Simulation summary

r2SCAN+rVV10 run on self-supporting (100)-cut sheet of tetragonal anatase (I41/amd) TiO2 made up of 8 layers of cations, 2×1 slab, coverage of 7 HF per 72 Å² on each face (remark: not checked against measurements) finished: mean cation Bader charge in cation layer 1 (counted from the surface, mean of both faces) = 2.39 e, mean cation Bader charge in cation layer 2 (counted from the surface, mean of both faces) = 2.36 e, mean cation Bader charge in cation layer 3 (counted from the surface, mean of both faces) = 2.36 e, mean cation Bader charge in cation layer 4 (counted from the surface, mean of both faces) = 2.36 e
RPBE run on Mg at the Σ5 (210)[001] symmetric tilt grain boundary in fcc Ir, one solute atom per 0.83 nm² (remark: the same calculation in r2SCAN missed its lab check) finished: segregation energy from a substitutional site in bulk Ir (negative if bound) (most stable site) = -0.59 eV
rev-vdW-DF2 run on Cl_Si in TaSi2(10-12) (Si-terminated, top-plane site), off-site relaxation of Cl finished: height of Cl above the clean surface's top atoms = 0.86 Å, displacement of Cl from the lattice site = 1.67 Å, distance from Cl to the nearest Ta = 2.50 Å, Bader charge of Cl = -0.62 e, largest displacement of a host atom = 0.16 Å
r2SCAN+rVV10 run on (101) facet of SiO2 (α-cristobalite) terminated by NH2 at an areal density of 4.9 nm⁻², band of the N-H stretch of NH2 bonded to Hf and Si (the higher in wavenumber of 2 such; one mode per cell) at the reacting site after the step N-H* + HfCl4 → N-HfCl3* + HCl, 1.6 nm² per periodic cell (remark: such values missed their lab check in r2SCAN+rVV10; one of several forms of this termination; the product may have lower forms) finished: harmonic wavenumber = 3520 cm-1, anharmonic wavenumber (Morse estimate) = 3364 cm-1, harmonic wavenumber with D in place of H = 2584 cm-1
DFT-r2SCAN run on amorphous multicomponent oxide with In, Ga and Zn cations in a mole ratio of 3:1:2, Zn atom (bonded to 4 O and 1 H; to 5 O without the defect; 1.95 Å from the defect) at an O vacancy holding one H (charge +1; as H on metal; the missing O was bonded to 1 In and 3 Zn; nearest metals Zn at 2.0 Å, In at 2.1 Å, Zn at 2.4 Å, Zn at 2.5 Å and Zn at 3.4 Å) (remark: not checked against measurements; a learned potential made the glass; without the cell's charged background, about 0.2 eV higher per unit of positive charge; with the core hole its sign may differ) finished: initial-state Zn 1s binding-energy shift (relative to its element's mean in the defect-free film) = 0.37 eV, initial-state Zn 1s binding-energy shift (relative to the same atom without the defect) = 0.54 eV
B3LYP-D4/C-PCM with no outer waters run on aqueous-phase [SnCl2(OH)2(H2O)2], six-coordinate octahedral, total spin 0 finished: shortest bond length from Sn to Cl = 2.416 Å, longest bond length from Sn to Cl = 2.425 Å, bond length from Sn to hydroxide = 2.019 Å, shortest bond length from Sn to water = 2.281 Å, longest bond length from Sn to water = 2.287 Å
rev-vdW-DF2 run on cyclo[CH(SiI2)CHCHCHCH] adsorbed on Si-terminated C49-TiSi2(021) (axes a < c < b) (remark: this method missed its lab check; some starts fell apart, so it may be short-lived) finished: formation energy (against HI(g), SiH4(g), CH4(g) and H2(g)) = 3.01 eV
RPBE-D3//r2SCAN+rVV10 run on Mo(CO)6/β-Si3N4(0001) with 6.0 F nm⁻² and 6.0 NH nm⁻², molecularly adsorbed at 0.67 per nm² (remark: not checked against measurements) finished: adsorption energy (negative if bound) = -0.49 eV
RPBE on rescaled r2SCAN geometries run on ZrN (Fm-3m), freestanding [110]-oriented nanowire, 0.61 nm in diameter,, periodic Zr4N4 cell of 8 atoms, current parallel to the wire, at 300 K (remark: not checked against measurements; gapped, so only thermal carriers conduct and the value is very unsure) finished: ballistic conductance = 0.386 G₀, ballistic conductance per cross-sectional area = 0.0993 ×10¹⁵ S/m², ratio to the bulk's ballistic conductance per area = 0.0892, ratio to the bulk's conductivity (at the same constant relaxation time) = 0.0179, share of the ballistic conductance in the better-conducting spin channel = 50 %
harmonic transition-state theory on rev-vdW-DF2 run on CH3C(CH)CH* → CH2C(CH)CH* + H* on the Si-terminated (10-11) surface of hexagonal MoSi2 (remark: this method missed its lab check on barriers) finished: log10 of the forward rate constant in s⁻¹ (200 °C) = 2.7, log10 of the forward rate constant in s⁻¹ (300 °C) = 4.4, log10 of the forward rate constant in s⁻¹ (400 °C) = 5.7, log10 of the backward rate constant in s⁻¹ (300 °C, per site at unit coverages) = 6.1
LAK on r2SCAN geometries run on InGaZnO4 in the amorphous phase, Zn atom (neighbours O at 1.91, 2.01 and 2.03 Å; H at 1.67 Å; nearest metal Zn at 2.98 Å; 1.67 Å from the defect) at interstitial H (charge -1; as H on metal; nearest metals Zn at 1.7 Å, Zn at 1.7 Å, Zn at 2.6 Å, Zn at 2.8 Å and Zn at 3.3 Å) (remark: such values missed their lab check; a learned potential made the glass; usually not the lowest form at this charge; includes a lasting rearrangement of the glass; the sign means little, as η is near 1) finished: quadrupole coupling C_Q of ⁶⁷Zn = 19.7 MHz, field-gradient asymmetry η = 0.93
DFT-r2SCAN run on CuAl2 (I4/mcm), fluorine diffusing interstitially, highest TS for [001] diffusion, F–Al coordination number 4 finished: vibrational energy ħω of F in the fixed host (lower of two modes across the path) = 27 meV, vibrational energy ħω of F in the fixed host (higher of two modes across the path) = 27 meV
LAK + Boltzmann transport with a constant mean free path run on CuS2 (Pa-3), r2SCAN structure (remark: the same calculation in r2SCAN missed its lab check) finished: apparent carrier density from the size of the mean Hall coefficient at 295 K = 3.19 ×10²² cm⁻³, Hall mobility at 295 K per nm of mean free path = 1.51 cm²/(V s)
DFT-r2SCAN run on rutile SnO2 (P42/mnm), carbon diffusing interstitially, path: the lowest for long-range travel along one line, charge +4 (remark: not checked against measurements) finished: migration barrier = 0.85 eV
DFT-HSE06 run on polar orthorhombic (Pca2_1) ZrO2, Al on 3.12% of cation sites, Y on 3.12% of cation sites, compensating O vacancies on 1.56% of O sites, zero stress, one Zr30AlYO63 special quasirandom structure (SQS) (remark: not checked against measurements) finished: mean optical permittivity = 4.57
r2SCAN on r2SCAN+rVV10 geometries run on p(2×2) asymmetric-dimer reconstruction of clean Si(100), C atom (bonded to 3 H and F) of intact adsorbed CH3F, surface coverage 0.85 nm⁻² finished: Bader charge of C (ground state) = 0.31 e
ωB97M-V/SMD//B3LYP-D4 with 12 explicit outer waters run on the aqueous equilibrium [Ti(H3SiO4)(OH)(H2O)4]²⁺ + H4SiO4 ⇌ [Ti(H3SiO4)2(H2O)4]²⁺ + H2O, ligand, in any protonation state: silicate (remark: not checked against measurements, and ωB97M-V/SMD's mean absolute error on binding constants is 1.8 log units) finished: log10 of the equilibrium constant at 25 °C = -2.0, standard Gibbs energy of reaction at 25 °C = 11.3 kJ/mol
r2SCAN+rVV10 run on bare NiSi(010), in the setting Pnma, whose b is the shortest axis, surface Si atom (bonded to 4 Ni and Si, and to Cl of the adsorbate; level with the adsorbate-free surface's top heavy atom; one of 3 alike) beside reacted GeCl4 (split into Cl3Ge (on Ni and Si) and Cl (on Si)), coverage 0.89 per nm² (remark: the thin slab distorts; the surface is metastable, as it has a lower form; other products may be lower) finished: shortest bond length Si-Ni = 2.24 Å, longest bond length Si-Ni = 2.39 Å, bond length Si-Si = 2.49 Å, bond length Si-Cl (to the adsorbate) = 2.20 Å
CCSD(T)//ωB97X-D3(BJ) run on the gas-phase dissociative electron attachment e⁻ + Ga(NEt2) → Ga⁻ + NEt2 (remark: not checked against measurements; an atom's spin-orbit lowering may be too small) finished: thermochemical threshold energy at 0 K = 2.92 eV
PBEsol ΔSCF on r2SCAN+rVV10 geometries run on adsorbate-free Cu(111), C atom (bonded to 3 H and N) of intact adsorbed MeNH2, surface coverage 1.14 nm⁻² (remark: its lab check passed, but had no case like this) finished: core-level C 1s binding energy (from the Fermi level, calibrated to one measured line) = 285.87 eV
r2SCAN+rVV10 run on amorphous Al2O3 with 7.2 OH per nm², reaction O-H* + MoCl5 → O-MoCl4* + HCl at a full inhibitor layer of methanethiol (bound by MeSH + OH* → CH3S* + H2O; 4.5 per nm²), 1.11 nm² cell (remark: one patch of a glass that a learned potential made; the slab has a lower form) finished: Bader charge of the reacting O atom at the transition state = -1.21 e, Bader charge of the reacting H atom at the transition state = 0.49 e, Bader charge of the reacting Mo atom at the transition state = 2.10 e, Bader charge of the reacting Cl atom at the transition state = -0.51 e
PBEsol ΔSCF on r2SCAN+rVV10 geometries run on adsorbate-free Rh(111), Zr atom (bonded to 4 Cl, and to 4 Rh of the surface) of intact adsorbed ZrCl4, surface coverage 1.01 nm⁻² (remark: not checked against measurements; less sure for a transition metal in a compound) finished: core-level Zr 3d5/2 binding-energy shift (relative to Zr bonded to 4 Cl in gaseous ZrCl4, after adding the adsorbate-free surface's work function) = -3.56 eV
DFT-PBEsol run on interstitial-site O at the 70° asymmetric boundary joining (10 -6 -4 1) and (8 -6 -2 -9) grain surfaces in Ru (hcp), number 100 of 137 candidate sites, most stable first, ranked by a machine-learned force field, solute areal density 0.99 nm⁻² (remark: not checked against measurements) finished: segregation energy from its most stable site in bulk Ru (negative if bound) = -0.82 eV
DFT-r2SCAN run on In-doped polar orthorhombic ZrO2 (Pca2₁) with In on 6.25% of cation sites and charge-compensating vacancies on 1.56% of O sites, (111)-oriented film at -2% biaxial strain, single Zr30In2O63 special quasirandom structure (remark: not checked against measurements) finished: lattice constant a = 5.246 Å, lattice constant b = 5.047 Å, lattice constant c = 5.084 Å